DFT results

## alpha-alumina in R-3c, Hf at the Al position, M$_{tot}$ = 0 μ_B at q = -1, M$_{tot}$ = 1 μ_B at q = -2
DD-r2SCAN + one-dimensional multiphonon theory with HSE06 coupling results
remark: depends on where the coupling is taken; such values missed their lab check badly, and real capture can be far faster
σ$_n$ (direct multiphonon, 300 K, q = -1): 2e-18 cm²

## 4H-SiC in P63mc, vacancy of C next to a vacancy of Si, on the hexagonal site of C and the quasi-cubic site of Si, net spin 0 μB at charge -2 and 1 μB at charge -3
HISS + one-dimensional multiphonon theory with HSE06 coupling results
remark: such values missed their lab check badly, and real capture can be far faster
σ$_n$ (direct multiphonon, 300 K, q = -2): 1.8e-18 cm²

## zincblende SiGe in F-43m, Ni at the Si position, ordered alloy, total magnetic moment 1 μB for q = -1 and 2 μB for q = -2
HISS + one-dimensional multiphonon theory with HSE06 coupling results
remark: the spin is unsure; the carrier changes its orbital on the way; from an extrapolated curve; other routes probably dominate; such values missed their lab check badly, and real capture can be far faster
direct NMP hole capture cross section, 300 K, charge state -2: 2.6e-22 cm²

## silicon-I, vacancy-Li pair (Vac$_{Si}$–Li$_{i}$), M$_{tot}$ = 2 μ_B at q = +1, M$_{tot}$ = 3 μ_B at q = 0
r2SCAN + one-dimensional multiphonon theory with HSE06 coupling results
remark: the spin is unsure; such values missed their lab check badly, and real capture can be far faster
direct NMP hole capture cross section, 300 K, charge state 0: 1.1e-15 cm²

## m-hafnium oxide, Mn at the Hf position, M$_{tot}$ = 4 μ_B at q = +1, M$_{tot}$ = 3 μ_B at q = 0
DD-r2SCAN + one-dimensional multiphonon theory with HSE06 coupling results
remark: the spin is unsure; the host also self-traps holes; from an extrapolated curve; other routes probably dominate; such values missed their lab check badly, and real capture can be far faster
direct NMP hole capture cross section, 300 K, charge state 0: 6.7e-17 cm²

## α-quartz SiO2 in P3221, Nb on Si's site, net spin 1 μB at charge 0 and 2 μB at charge -1
HISS + one-dimensional multiphonon theory with HSE06 coupling results
remark: other routes probably dominate; such values missed their lab check badly, and real capture can be far faster
σ$_n$ (direct multiphonon, 300 K, q = 0): 5e-19 cm²

## wurtzite gallium nitride in P6$_3$mc, Mo at the Ga position, M$_{tot}$ = 1 μ_B at q = +2, M$_{tot}$ = 2 μ_B at q = +1
HSE06 + one-dimensional multiphonon theory results
remark: other routes probably dominate; such values missed their lab check badly, and real capture can be far faster
σ$_n$ (direct multiphonon, 300 K, q = +2): 1.3e-20 cm²
σ$_n$ (direct multiphonon, 150 K, q = +2): 9.7e-21 cm²
σ$_n$ (direct multiphonon, 450 K, q = +2): 3.5e-20 cm²
nonradiative electron capture coefficient at 300 K, direct multiphonon emission, for a center initially in charge state +2: 3.4e-13 cm³/s
E$_a$ of the electron capture cross section around 300 K, defect initially in charge state +2: 0.04 eV

## beta-Si3N4 in P63/m, Sb on N's site, on the N site with 3 Si neighbours at a mean 1.74 Å, net spin 0 μB at charge 0 and 1 μB at charge -1
r2SCAN + one-dimensional multiphonon theory with HSE06 coupling results
remark: it has rearranged away from the named sites; one charge is never the lowest (negative U); the carrier changes its orbital on the way; from an extrapolated curve; near or past the s-wave limit, so it only shows fast capture; such values missed their lab check badly, and real capture can be far faster
σ$_n$ (direct multiphonon, 300 K, q = 0): 5.1e-15 cm²

## IGZO (InGaZnO$_4$) in P2/m, Se at the O position, cation-ordered structure, O site coordinated by 2 Ga + 2 Zn, average distance 2.03 Å, total magnetic moment 1 μB for q = +1 and 0 μB for q = 0, metastable configuration for q = 0
HSE06 + one-dimensional multiphonon theory results
remark: one charge is never the lowest (negative U); depends on where the coupling is taken; such values missed their lab check badly, and real capture can be far faster
direct NMP hole capture cross section, 300 K, charge state 0: 4.1e-16 cm²
direct NMP hole capture cross section, 150 K, charge state 0: 2.9e-16 cm²
direct NMP hole capture cross section, 450 K, charge state 0: 6.1e-16 cm²
C$_p$ (300 K, direct multiphonon capture, defect charge q = 0 before capture): 3.4e-09 cm³/s
activation energy of the hole capture cross section near 300 K for charge state 0: 0.02 eV

## hexagonal La2O3 in P-3m1, Y on La's site, net spin 0 μB at charge 0 and 1 μB at charge -1
HSE06 + one-dimensional multiphonon theory results
remark: from an extrapolated curve; such values missed their lab check badly, and real capture can be far faster
σ$_n$ (direct multiphonon, 300 K, q = 0): 1.8e-16 cm²
σ$_n$ (direct multiphonon, 150 K, q = 0): 7.4e-18 cm²
σ$_n$ (direct multiphonon, 450 K, q = 0): 6.6e-16 cm²
nonradiative electron capture coefficient at 300 K, direct multiphonon emission, for a center initially in charge state 0: 2.1e-09 cm³/s
E$_a$ of the electron capture cross section around 300 K, defect initially in charge state 0: 0.10 eV

## HZO (HfZrO$_4$) in Pc, Cu at the Hf position, M$_{tot}$ = 3 μ_B at q = 0, M$_{tot}$ = 2 μ_B at q = -1
r2SCAN + one-dimensional multiphonon theory with HSE06 coupling results
remark: the same atoms are lower as another defect; the spin is unsure; the host also self-traps holes; from an extrapolated curve; near or past the s-wave limit, so it only shows fast capture; such values missed their lab check badly, and real capture can be far faster
direct NMP hole capture cross section, 300 K, charge state -1: 6e-15 cm²

## monoclinic zirconia, Hg at the Zr position, M$_{tot}$ = 0 μ_B at q = +2, M$_{tot}$ = 1 μ_B at q = +1
HSE06 + one-dimensional multiphonon theory results
remark: the host also self-traps holes; such values missed their lab check badly, and real capture can be far faster
direct NMP hole capture cross section, 300 K, charge state +1: 4.3e-18 cm²
direct NMP hole capture cross section, 150 K, charge state +1: 6.9e-19 cm²
direct NMP hole capture cross section, 450 K, charge state +1: 9.9e-18 cm²
C$_p$ (300 K, direct multiphonon capture, defect charge q = +1 before capture): 2.8e-11 cm³/s
activation energy of the hole capture cross section near 300 K for charge state +1: 0.06 eV

## wurtzite aluminum nitride in P6$_3$mc, Si at the N position, M$_{tot}$ = 1 μ_B at q = +4, M$_{tot}$ = 2 μ_B at q = +3
DD-r2SCAN + one-dimensional multiphonon theory with HSE06 coupling results
remark: it has rearranged away from the named sites; one charge is never the lowest (negative U); an unsure charge correction; one vibration describes it poorly; from an extrapolated curve; the repulsion is overstated; such values missed their lab check badly, and real capture can be far faster
direct NMP hole capture cross section, 300 K, charge state +3: 2.8e-22 cm²

## beta-gallium oxide in C2/m, oxygen divacancy (Vac$_{O}$–Vac$_{O}$), O sites: CN = 3 to Ga, d$_{avg}$ = 1.91 Å, and CN = 4 to Ga, d$_{avg}$ = 2.01 Å, M = 1 μB (q = +3), 0 μB (q = +2), metastable at q = +2
HSE06 + one-dimensional multiphonon theory results
remark: one charge is never the lowest (negative U); the pair isn't bound at some charges; the host also self-traps holes; the repulsion is overstated; such values missed their lab check badly, and real capture can be far faster
direct NMP hole capture cross section, 300 K, charge state +2: 2.9e-24 cm²
direct NMP hole capture cross section, 450 K, charge state +2: 5.5e-23 cm²
C$_p$ (300 K, direct multiphonon capture, defect charge q = +2 before capture): 1.8e-17 cm³/s
activation energy of the hole capture cross section near 300 K for charge state +2: 0.20 eV